Relaxed structures from a DFT study of Re on Pt's site at the 1/2⟨110⟩ 60° dislocation in Pt (Fm-3m)

They can include metastable forms and reference structures, such as a clean host or a free molecule. Learned potentials proposed many of the starting structures, and made any amorphous part.

The defect in the dipole's cell (Pt629Re), relaxed in PBEsol with the first 417 atoms held:
630
Lattice="42.2779 0 -0.6929 1.1936 27.1104 0.6847 0 0 8.3149" pbc="T T T"
Pt 19.886 1.14 -0.294
Pt 40.86 10.074 -0.264
Pt 42.398 12.442 -0.335
Pt 14.929 1.365 -0.198
Pt 28.166 5.28 -0.194
Pt 23.306 5.441 -0.23
Pt 25.012 7.633 -0.173
Pt 39.349 7.726 -0.17
Pt 36.134 9.88 -0.16
Pt 41.211 3.319 -0.053
Pt 37.839 5.403 -0.083
Pt 29.799 7.508 -0.136
Pt 34.577 7.553 -0.115
Pt 31.403 9.778 -0.118
Pt 26.667 9.852 -0.117
Pt 23.578 12.271 -0.046
Pt 20.491 14.74 0.061
Pt 22.11 16.962 0.119
Pt 6.497 8.136 0.16
Pt 19.104 19.406 0.208
Pt 20.867 21.591 0.25
Pt 3.283 10.302 0.276
Pt 22.611 23.738 0.27
Pt 1.832 7.935 0.397
Pt 19.376 26.111 0.375
Pt 3.902 3.552 0.641
Pt 0.425 5.613 0.55
Pt 2.385 1.282 0.67
Pt 5.384 5.79 0.67
Pt 7.409 1.505 0.841
Pt 22.359 1.022 1.047
Pt 17.409 1.259 1.143
Pt 24.053 3.176 1.091
Pt 12.444 1.446 1.191
Pt 19.124 3.394 1.151
Pt 9.064 3.68 1.159
Pt 30.59 5.237 1.244
Pt 25.738 5.352 1.16
Pt 20.866 5.542 1.173
Pt 15.929 5.752 1.247
Pt 27.405 7.556 1.227
Pt 22.625 7.728 1.214
Pt 41.734 7.829 1.162
Pt 38.498 9.97 1.181
Pt 14.135 3.605 1.255
Pt 35.419 5.313 1.308
Pt 40.266 5.507 1.277
Pt 10.762 5.854 1.346
Pt 32.19 7.507 1.269
Pt 36.963 7.631 1.253
Pt 17.899 7.949 1.26
Pt 13.284 8.148 1.343
Pt 29.034 9.793 1.27
Pt 33.769 9.811 1.255
Pt 24.306 9.941 1.27
Pt 19.616 10.17 1.302
Pt 25.925 12.167 1.324
Pt 42.171 1.156 1.377
Pt 8.763 8.133 1.436
Pt 14.958 10.408 1.369
Pt 21.236 12.392 1.36
Pt 16.558 12.638 1.411
Pt 22.828 14.614 1.423
Pt 2.049 26.11 1.411
Pt 7.009 26.345 1.436
Pt 10.299 10.499 1.458
Pt 11.866 12.784 1.473
Pt 18.149 14.861 1.467
Pt 13.451 15.044 1.499
Pt 8.742 15.061 1.545
Pt 19.773 17.083 1.526
Pt 15.062 17.283 1.539
Pt 10.327 17.362 1.539
Pt 7.154 19.589 1.536
Pt 3.893 21.74 1.505
Pt 8.726 21.892 1.52
Pt 5.439 24.047 1.453
Pt 5.625 10.413 1.583
Pt 7.17 12.741 1.56
Pt 4.032 14.919 1.631
Pt 5.595 17.263 1.58
Pt 21.477 19.298 1.577
Pt 2.381 19.417 1.591
Pt 16.719 19.502 1.596
Pt 11.931 19.631 1.558
Pt 13.566 21.857 1.617
Pt 10.327 24.161 1.561
Pt 4.186 8.041 1.68
Pt 0.937 10.184 1.742
Pt 2.468 12.557 1.679
Pt 18.426 21.693 1.653
Pt 20.14 23.853 1.695
Pt 15.229 24.049 1.711
Pt 21.849 25.993 1.715
Pt 11.971 26.372 1.709
Pt 16.908 26.219 1.792
Pt 2.878 5.714 1.933
Pt 1.406 3.435 2.005
Pt 4.893 1.414 2.082
Pt 6.46 3.672 2.175
Pt 42.398 12.442 2.437
Pt 19.886 1.14 2.478
Pt 9.943 1.492 2.474
Pt 21.594 3.28 2.498
Pt 23.306 5.441 2.541
Pt 40.859 10.074 2.507
Pt 14.929 1.365 2.573
Pt 16.637 3.508 2.587
Pt 28.166 5.28 2.577
Pt 18.411 5.65 2.59
Pt 8.079 5.824 2.644
Pt 29.799 7.508 2.636
Pt 25.012 7.633 2.599
Pt 39.349 7.726 2.602
Pt 20.252 7.835 2.617
Pt 36.134 9.88 2.612
Pt 41.211 3.319 2.719
Pt 11.615 3.668 2.662
Pt 37.839 5.403 2.688
Pt 13.394 5.828 2.683
Pt 34.577 7.553 2.657
Pt 15.576 8.061 2.684
Pt 31.403 9.778 2.654
Pt 26.667 9.852 2.654
Pt 21.955 10.049 2.667
Pt 17.285 10.295 2.717
Pt 23.578 12.271 2.726
Pt 11.017 8.177 2.773
Pt 12.629 10.482 2.798
Pt 18.898 12.518 2.77
Pt 14.214 12.732 2.826
Pt 20.491 14.74 2.833
Pt 2.986 23.939 2.84
Pt 4.534 26.236 2.789
Pt 6.497 8.136 2.932
Pt 7.97 10.47 2.898
Pt 9.519 12.784 2.899
Pt 15.803 14.967 2.87
Pt 11.096 15.078 2.904
Pt 22.11 16.962 2.891
Pt 17.423 17.193 2.923
Pt 7.96 17.331 2.938
Pt 12.695 17.344 2.923
Pt 4.767 19.512 2.939
Pt 9.541 19.634 2.925
Pt 6.312 21.83 2.886
Pt 11.142 21.902 2.95
Pt 7.883 24.131 2.87
Pt 9.486 26.403 2.935
Pt 3.283 10.302 3.048
Pt 4.817 12.664 3.001
Pt 6.387 15.004 2.968
Pt 3.231 17.173 3.01
Pt 19.104 19.406 2.98
Pt 14.325 19.58 2.967
Pt 20.867 21.591 3.021
Pt 15.994 21.783 3.035
Pt 22.611 23.738 3.042
Pt 12.779 24.121 3.044
Pt 1.679 14.814 3.077
Pt 17.681 23.958 3.103
Pt 19.376 26.111 3.147
Pt 1.832 7.935 3.169
Pt 14.443 26.308 3.173
Pt 0.425 5.613 3.322
Pt 2.385 1.282 3.441
Pt 3.902 3.552 3.412
Pt 5.385 5.79 3.442
Pt 7.409 1.505 3.613
Pt 22.359 1.022 3.818
Pt 17.409 1.259 3.915
Pt 24.053 3.176 3.863
Pt 19.124 3.394 3.923
Pt 9.064 3.68 3.931
Pt 25.738 5.352 3.931
Pt 20.866 5.543 3.944
Pt 41.734 7.829 3.933
Pt 12.444 1.446 3.963
Pt 14.135 3.605 4.027
Pt 30.59 5.237 4.016
Pt 40.266 5.507 4.048
Pt 15.929 5.752 4.018
Pt 32.19 7.507 4.04
Pt 27.405 7.556 3.998
Pt 36.963 7.631 4.025
Pt 22.625 7.728 3.986
Pt 17.9 7.949 4.032
Pt 29.034 9.793 4.042
Pt 33.769 9.811 4.026
Pt 24.306 9.941 4.042
Pt 38.498 9.97 3.953
Pt 42.171 1.156 4.149
Pt 35.419 5.313 4.079
Pt 10.763 5.854 4.118
Pt 13.284 8.148 4.114
Pt 19.616 10.17 4.074
Pt 14.958 10.408 4.14
Pt 25.925 12.167 4.095
Pt 21.236 12.392 4.132
Pt 8.763 8.133 4.208
Pt 10.299 10.499 4.23
Pt 16.558 12.638 4.183
Pt 11.866 12.784 4.245
Pt 22.828 14.614 4.195
Pt 18.149 14.861 4.239
Pt 5.439 24.047 4.225
Pt 2.049 26.11 4.182
Pt 7.009 26.345 4.208
Pt 7.17 12.741 4.331
Pt 13.451 15.044 4.271
Pt 8.742 15.061 4.316
Pt 19.773 17.083 4.298
Pt 15.062 17.283 4.311
Pt 10.327 17.362 4.311
Pt 21.477 19.298 4.349
Pt 7.153 19.589 4.308
Pt 11.931 19.631 4.33
Pt 3.893 21.74 4.277
Pt 8.726 21.892 4.292
Pt 10.327 24.161 4.332
Pt 5.625 10.413 4.355
Pt 2.468 12.557 4.45
Pt 4.032 14.919 4.403
Pt 5.595 17.263 4.352
Pt 2.381 19.417 4.362
Pt 16.719 19.502 4.367
Pt 18.426 21.693 4.425
Pt 13.566 21.857 4.389
Pt 4.186 8.041 4.452
Pt 0.937 10.184 4.514
Pt 20.14 23.853 4.467
Pt 15.229 24.049 4.482
Pt 21.849 25.992 4.487
Pt 11.971 26.372 4.48
Pt 16.908 26.219 4.564
Pt 2.878 5.714 4.705
Pt 1.406 3.435 4.777
Pt 4.894 1.414 4.854
Pt 6.46 3.672 4.947
Pt 19.886 1.14 5.25
Pt 9.943 1.492 5.246
Pt 42.398 12.442 5.208
Pt 14.929 1.365 5.345
Pt 21.594 3.28 5.27
Pt 28.166 5.28 5.349
Pt 23.306 5.441 5.313
Pt 40.859 10.074 5.279
Pt 16.638 3.508 5.359
Pt 11.615 3.668 5.433
Pt 18.412 5.65 5.362
Pt 8.079 5.824 5.416
Pt 29.799 7.508 5.408
Pt 25.012 7.633 5.37
Pt 34.577 7.553 5.428
Pt 39.349 7.726 5.373
Pt 20.252 7.835 5.389
Pt 31.403 9.778 5.425
Pt 26.667 9.852 5.426
Pt 36.134 9.88 5.384
Pt 21.955 10.049 5.439
Pt 41.211 3.319 5.491
Pt 37.839 5.403 5.46
Pt 13.394 5.828 5.455
Pt 15.576 8.061 5.456
Pt 11.017 8.177 5.545
Pt 17.285 10.295 5.489
Pt 23.578 12.271 5.498
Pt 18.898 12.518 5.542
Pt 12.629 10.482 5.569
Pt 14.214 12.732 5.597
Pt 20.491 14.74 5.604
Pt 15.803 14.967 5.641
Pt 2.986 23.939 5.612
Pt 7.883 24.131 5.642
Pt 4.534 26.236 5.56
Pt 6.497 8.136 5.703
Pt 7.97 10.47 5.67
Pt 9.519 12.784 5.67
Pt 6.387 15.004 5.739
Pt 11.096 15.078 5.675
Pt 22.11 16.962 5.663
Pt 17.423 17.193 5.695
Pt 7.96 17.331 5.71
Pt 12.695 17.344 5.695
Pt 4.767 19.512 5.711
Pt 9.541 19.634 5.697
Pt 14.325 19.58 5.739
Pt 6.312 21.83 5.658
Pt 11.142 21.902 5.722
Pt 9.486 26.403 5.706
Pt 3.283 10.302 5.819
Pt 4.817 12.664 5.772
Pt 1.679 14.814 5.848
Pt 3.231 17.173 5.782
Pt 19.104 19.406 5.751
Pt 20.867 21.591 5.793
Pt 15.994 21.783 5.807
Pt 22.61 23.738 5.813
Pt 12.779 24.121 5.815
Pt 1.832 7.935 5.94
Pt 17.68 23.958 5.875
Pt 19.376 26.111 5.919
Pt 14.443 26.308 5.944
Pt 0.425 5.613 6.093
Pt 2.385 1.282 6.213
Pt 3.902 3.552 6.184
Pt 5.385 5.79 6.213
Pt 7.409 1.505 6.384
Pt 22.359 1.022 6.59
Pt 24.053 3.176 6.634
Pt 17.409 1.259 6.687
Pt 12.444 1.446 6.735
Pt 19.124 3.394 6.695
Pt 9.064 3.68 6.702
Pt 25.738 5.352 6.703
Pt 20.866 5.543 6.716
Pt 41.734 7.829 6.705
Pt 38.498 9.97 6.725
Pt 14.135 3.605 6.798
Pt 30.59 5.237 6.788
Pt 40.266 5.507 6.82
Pt 15.929 5.752 6.79
Pt 32.19 7.507 6.812
Pt 27.405 7.556 6.77
Pt 36.963 7.631 6.797
Pt 22.625 7.728 6.758
Pt 17.9 7.949 6.803
Pt 29.034 9.793 6.814
Pt 33.769 9.811 6.798
Pt 24.306 9.941 6.814
Pt 19.616 10.17 6.846
Pt 42.171 1.156 6.921
Pt 35.419 5.313 6.851
Pt 10.762 5.854 6.889
Pt 13.284 8.148 6.886
Pt 14.958 10.408 6.912
Pt 25.925 12.167 6.867
Pt 21.236 12.392 6.904
Pt 8.763 8.133 6.98
Pt 10.299 10.499 7.002
Pt 16.558 12.638 6.954
Pt 11.866 12.784 7.017
Pt 22.828 14.614 6.966
Pt 18.149 14.861 7.011
Pt 13.451 15.044 7.042
Pt 3.893 21.74 7.048
Pt 5.439 24.047 6.996
Pt 2.049 26.11 6.954
Pt 7.009 26.345 6.979
Pt 5.625 10.413 7.126
Pt 7.17 12.741 7.103
Pt 8.742 15.061 7.088
Pt 19.773 17.083 7.07
Pt 5.595 17.263 7.123
Pt 15.062 17.283 7.083
Pt 10.327 17.362 7.083
Pt 21.477 19.298 7.12
Pt 2.381 19.417 7.134
Pt 16.719 19.502 7.139
Pt 7.153 19.589 7.08
Pt 11.931 19.631 7.101
Pt 8.726 21.892 7.063
Pt 10.327 24.161 7.104
Pt 4.186 8.041 7.224
Pt 2.468 12.557 7.222
Pt 4.032 14.919 7.174
Pt 18.426 21.693 7.196
Pt 13.566 21.857 7.16
Pt 20.14 23.853 7.239
Pt 0.937 10.184 7.286
Pt 15.229 24.049 7.254
Pt 21.849 25.992 7.259
Pt 16.908 26.219 7.336
Pt 11.971 26.372 7.252
Pt 1.406 3.435 7.549
Pt 2.878 5.714 7.477
Pt 4.893 1.414 7.625
Pt 6.46 3.672 7.718
Pt 9.943 1.492 8.018
Pt 21.594 3.28 8.042
Pt 16.637 3.508 8.131
Pt 18.411 5.65 8.134
Pt 11.615 3.668 8.205
Pt 8.079 5.824 8.187
Pt 13.393 5.828 8.227
Pt 20.252 7.835 8.16
Pt 15.576 8.061 8.227
Pt 21.955 10.049 8.211
Pt 11.017 8.177 8.317
Pt 17.285 10.295 8.261
Pt 12.629 10.482 8.341
Pt 18.898 12.518 8.314
Pt 4.533 26.236 8.332
Pt 7.97 10.47 8.442
Pt 14.214 12.732 8.369
Pt 9.519 12.784 8.442
Pt 15.803 14.967 8.413
Pt 11.096 15.078 8.447
Pt 6.312 21.83 8.429
Pt 2.986 23.939 8.384
Pt 7.883 24.131 8.414
Pt 4.817 12.664 8.544
Pt 6.387 15.004 8.511
Pt 17.423 17.193 8.467
Pt 7.96 17.331 8.482
Pt 12.695 17.344 8.467
Pt 4.767 19.512 8.483
Pt 9.541 19.634 8.468
Pt 14.325 19.58 8.511
Pt 11.142 21.902 8.493
Pt 9.485 26.403 8.478
Pt 1.679 14.814 8.62
Pt 3.231 17.173 8.554
Pt 15.994 21.783 8.578
Pt 17.68 23.958 8.647
Pt 12.779 24.121 8.587
Pt 14.443 26.308 8.716
Pt 24.827 0.908 -0.361
Pt 29.751 0.773 -0.321
Pt 26.5 3.083 -0.289
Pt 31.395 2.994 -0.182
Pt 37.695 12.224 -0.206
Pt 39.26 14.581 -0.248
Pt 34.724 0.805 -0.077
Pt 33.006 5.252 -0.107
Pt 28.278 12.09 -0.076
Pt 32.987 12.086 -0.12
Pt 34.559 14.415 -0.127
Pt 36.102 16.742 -0.14
Pt 39.682 1.018 0.012
Pt 36.299 3.095 -0.042
Pt 29.864 14.349 -0.044
Pt 25.17 14.496 0.013
Pt 31.438 16.65 -0.016
Pt 32.97 19.074 0.013
Pt 26.77 16.726 0.063
Pt 28.441 18.985 0.108
Pt 31.063 21.271 0.107
Pt 23.829 19.185 0.169
Pt 25.81 21.381 0.189
Pt 32.677 23.45 0.193
Pt 27.605 23.518 0.196
Pt 29.291 25.68 0.248
Pt 36.104 21.354 0.345
Pt 24.327 25.871 0.285
Pt 34.289 25.685 0.43
Pt 37.746 23.56 0.673
Pt 39.324 25.834 0.728
Pt 41.286 21.527 0.849
Pt 42.787 23.818 0.779
Pt 27.289 0.818 1.026
Pt 39.903 19.206 1.033
Pt 28.942 3.026 1.13
Pt 40.048 12.328 1.119
Pt 41.608 14.7 1.067
Pt 32.223 0.771 1.165
Pt 35.34 12.139 1.228
Pt 36.909 14.474 1.204
Pt 38.451 16.824 1.166
Pt 33.849 3.016 1.289
Pt 30.635 12.062 1.292
Pt 32.214 14.366 1.303
Pt 33.76 16.687 1.315
Pt 35.257 19.009 1.329
Pt 37.205 0.899 1.385
Pt 38.751 3.199 1.351
Pt 27.515 14.402 1.373
Pt 29.101 16.649 1.41
Pt 24.442 16.839 1.481
Pt 30.709 18.951 1.459
Pt 26.153 19.075 1.527
Pt 28.359 21.303 1.54
Pt 33.576 21.312 1.506
Pt 23.317 21.483 1.605
Pt 30.133 23.459 1.563
Pt 25.099 23.621 1.616
Pt 26.81 25.757 1.642
Pt 0.87 17.071 1.688
Pt 31.78 25.658 1.674
Pt 35.207 23.529 1.793
Pt 36.829 25.732 2.02
Pt 41.834 25.974 2.123
Pt 38.805 21.427 2.168
Pt 40.305 23.689 2.162
Pt 42.275 19.317 2.338
Pt 24.827 0.909 2.411
Pt 29.743 0.794 2.45
Pt 26.501 3.083 2.483
Pt 39.259 14.58 2.525
Pt 40.795 16.957 2.462
Pt 31.398 2.997 2.59
Pt 37.695 12.219 2.567
Pt 34.559 14.398 2.646
Pt 36.102 16.724 2.638
Pt 37.567 19.084 2.556
Pt 34.727 0.81 2.694
Pt 36.301 3.095 2.728
Pt 33.006 5.253 2.665
Pt 28.279 12.092 2.696
Pt 32.987 12.083 2.652
Pt 29.865 14.352 2.727
Pt 39.689 1.023 2.782
Pt 25.17 14.497 2.785
Pt 31.434 16.64 2.755
Pt 26.77 16.727 2.835
Pt 32.975 19.011 2.805
Pt 28.441 18.985 2.88
Pt 23.829 19.185 2.941
Pt 30.992 21.277 2.901
Pt 1.465 21.638 2.912
Pt 25.803 21.382 2.961
Pt 27.615 23.515 2.97
Pt 32.673 23.481 2.997
Pt 29.303 25.679 3.023
Pt 36.225 21.381 3.139
Pt 24.328 25.872 3.057
Pt 34.298 25.696 3.197
Pt 37.81 23.583 3.444
Pt 39.352 25.847 3.501
Pt 41.303 21.528 3.622
Pt 42.796 23.819 3.552
Pt 27.29 0.821 3.798
Pt 41.608 14.701 3.838
Pt 39.902 19.213 3.809
Pt 32.233 0.777 3.934
Pt 28.944 3.025 3.908
Pt 40.048 12.328 3.891
Pt 38.45 16.833 3.94
Pt 35.34 12.137 4.004
Pt 36.909 14.476 3.976
Pt 33.853 3.02 4.062
Pt 38.755 3.202 4.123
Pt 30.635 12.062 4.064
Pt 27.515 14.402 4.144
Pt 32.214 14.364 4.077
Pt 33.763 16.689 4.092
Pt 35.263 19.033 4.077
Pt 37.218 0.908 4.157
Pt 29.101 16.65 4.184
Pt 30.709 18.957 4.227
Pt 24.441 16.839 4.253
Pt 26.152 19.076 4.297
Pt 28.407 21.308 4.317
Pt 33.702 21.345 4.346
Pt 23.327 21.485 4.381
Pt 30.166 23.456 4.353
Pt 25.106 23.622 4.389
Pt 31.793 25.666 4.449
Pt 26.814 25.76 4.411
Pt 0.871 17.071 4.46
Pt 35.269 23.571 4.532
Pt 36.858 25.751 4.792
Pt 38.795 21.428 4.949
Pt 40.306 23.687 4.938
Pt 41.837 25.974 4.898
Pt 42.274 19.319 5.11
Pt 29.756 0.774 5.222
Pt 24.827 0.909 5.182
Pt 40.797 16.959 5.232
Pt 26.5 3.083 5.255
Pt 37.695 12.225 5.34
Pt 39.26 14.583 5.296
Pt 37.553 19.104 5.336
Pt 31.399 2.994 5.362
Pt 33.006 5.253 5.437
Pt 32.987 12.086 5.424
Pt 34.56 14.414 5.416
Pt 36.102 16.752 5.411
Pt 34.738 0.816 5.468
Pt 36.304 3.099 5.501
Pt 28.278 12.091 5.467
Pt 29.865 14.351 5.498
Pt 31.437 16.65 5.524
Pt 39.688 1.02 5.556
Pt 25.17 14.497 5.557
Pt 26.769 16.727 5.607
Pt 28.439 18.985 5.646
Pt 32.977 19.06 5.582
Pt 23.831 19.186 5.712
Pt 31.189 21.277 5.689
Pt 25.834 21.384 5.729
Pt 1.464 21.637 5.687
Pt 27.621 23.52 5.737
Pt 32.739 23.465 5.785
Pt 29.301 25.68 5.79
Pt 24.328 25.871 5.827
Pt 36.127 21.396 5.917
Pt 34.313 25.709 5.969
Pt 37.771 23.572 6.223
Pt 42.788 23.817 6.325
Pt 39.334 25.84 6.277
Pt 41.284 21.528 6.396
Pt 27.291 0.821 6.569
Pt 41.608 14.701 6.61
Pt 39.898 19.211 6.578
Pt 32.233 0.772 6.71
Pt 28.946 3.02 6.676
Pt 40.049 12.328 6.662
Pt 36.907 14.486 6.747
Pt 38.452 16.832 6.706
Pt 33.852 3.018 6.833
Pt 30.635 12.063 6.835
Pt 35.339 12.145 6.773
Pt 32.213 14.369 6.848
Pt 37.214 0.909 6.929
Pt 38.755 3.203 6.895
Pt 27.516 14.401 6.916
Pt 33.763 16.7 6.861
Pt 35.244 19.081 6.875
Pt 29.102 16.648 6.955
Pt 24.441 16.839 7.025
Pt 30.692 18.948 6.993
Pt 26.152 19.074 7.069
Pt 28.388 21.303 7.082
Re 33.625 21.319 7.085
Pt 23.327 21.484 7.148
Pt 30.128 23.456 7.106
Pt 0.871 17.071 7.231
Pt 25.103 23.62 7.158
Pt 31.784 25.657 7.217
Pt 26.81 25.76 7.182
Pt 35.165 23.504 7.32
Pt 36.818 25.73 7.565
Pt 38.767 21.422 7.716
Pt 40.284 23.682 7.709
Pt 41.827 25.971 7.668
Pt 42.273 19.318 7.881
Pt 40.796 16.957 8.004
Pt 37.561 19.077 8.105
Pt 1.459 21.637 8.457
